When Ti4H3F5 (space group P-43m, #215) is calculated with PBEsol, the density is 4.206 g/cm³, the mean distance to the nearest neighbour is 2.064 Å, the lattice constant a is 4.853 Å, the mean distance from H to its 4 nearest neighbours is 2.065 Å and the mean distance from F to its 4 nearest neighbours is 2.126 Å. We ran PBEsol on BaSrMn2F12 (space group R-3m, #166) and found that its density is 4.523 g/cm³, its mean distance to the nearest neighbour is 1.922 Å, its lattice constant a is 7.223 Å, its lattice constant c is 13.72 Å, its mean distance from Sr to its 12 nearest neighbours is 2.683 Å and its mean distance from Ba to its 12 nearest neighbours is 2.794 Å. We ran PBEsol on BaYAgIn (space group Imm2) and found that its density is 6.434 g/cm³, its mean distance to the nearest neighbour is 3.351 Å and its mean distance from Ba to its 8 nearest neighbours is 3.351 Å. We ran r²SCAN+rVV10 on TaV2WTe8 (space group Imm2, #44) and found that its density is 7.830 g/cm³, its mean distance to the nearest neighbour is 2.723 Å, its lattice constant a is 3.628 Å, its lattice constant b is 27.72 Å, its lattice constant c is 6.274 Å and its mean distance from V to its 6 nearest neighbours is 2.709 Å. When RuPb2 (space group I4/mcm) is calculated with r²SCAN, the density is 13.08 g/cm³, the mean distance to the nearest neighbour is 2.886 Å, the lattice constant a is 6.639 Å, the lattice constant c is 5.937 Å and the mean distance from Pb to its 15 nearest neighbours is 3.346 Å. When Cs3KAg4F12 (space group P422, #89) is calculated with PBEsol, the density is 5.394 g/cm³, the mean distance to the nearest neighbour is 2.315 Å, the lattice constant a is 6.241 Å, the lattice constant c is 8.672 Å, the mean distance from Cs to its 12 nearest neighbours is 3.119 Å and the mean distance from K to its 12 nearest neighbours is 3.058 Å. We ran HSE06 on Cs2SeTe2 (space group Cmc21) and found that its density is 4.259 g/cm³, its mean distance to the nearest neighbour is 3.019 Å, its lattice constant a is 8.540 Å, its lattice constant b is 12.60 Å, its lattice constant c is 8.694 Å and its mean distance from Te to its nearest neighbour is 2.574 Å. We ran PBEsol on Li4BaBiSb (space group P2/m, #10) and found that its density is 4.785 g/cm³, its mean distance to the nearest neighbour is 2.903 Å, its lattice constant a is 8.270 Å, its lattice constant b is 4.775 Å, its lattice constant c is 9.142 Å and its β of the conventional cell is 107.6 °.